r²SCAN+rVV10 gives Nb4 cluster adsorbed on clean MgO(100) (lowest-energy flat-lying configuration) a r_min(Nb-Nb) within the cluster of 2.40 Å, a minimum distance to surface O atoms of 2.20 Å, a sum of the Bader charges of the cluster atoms of -0.11 e, a net spin magnetization of the cluster by Hirshfeld partitioning of 1.8 μ_B and an adhesion energy of the cluster to the support, without cluster relaxation energy (positive = attractive) of 4.85 eV.
r²SCAN+rVV10 gives Nb5 cluster adsorbed on clean GaN(10-10) (lowest-energy flat-lying configuration) a r_min(Nb-Nb) within the cluster of 2.48 Å, a minimum distance to surface N atoms of 1.93 Å, a sum of the Bader charges of the cluster atoms of 2.81 e, a net spin magnetization of the cluster by Hirshfeld partitioning of 1.8 μ_B and an adhesion energy of the cluster to the support, without cluster relaxation energy (positive = attractive) of 15.20 eV.
PBEsol gives a 2-atom Nb cluster on θ-TaN(0001) with a full layer of NH in the sites of the next N (lowest-energy flat-lying configuration) (remark: an idealized termination) a r_min(Nb-Nb) within the cluster of 2.60 Å, a minimum distance to surface N atoms of 1.98 Å, a sum of the Bader charges of the cluster atoms of 1.94 e, a net spin magnetization of the cluster by Hirshfeld partitioning of 0.0 μ_B and an adhesion energy of the cluster to the support, without cluster relaxation energy (positive = attractive) of 8.24 eV.
r²SCAN+rVV10 predicts that Nb_5/m-HfO2(-111) (clean surface) (lowest-energy flat-lying configuration) has a r_min(Nb-Nb) within the cluster of 2.32 Å, a minimum distance to surface O atoms of 2.17 Å, a sum of the Bader charges of the cluster atoms of 1.32 e, a net spin magnetization of the cluster by Hirshfeld partitioning of 0.8 μ_B and an adhesion energy of the cluster to the support, without cluster relaxation energy (positive = attractive) of 9.83 eV.